- wurtzite CdTe (No. 186), substitutional Cl impurity at the Te site (Cl_Te), site fraction 1/18: revPBE+D3(BJ) (remark: doubtful: it includes the strain energy of another functional's geometry) ΔE_sub 0.20 eV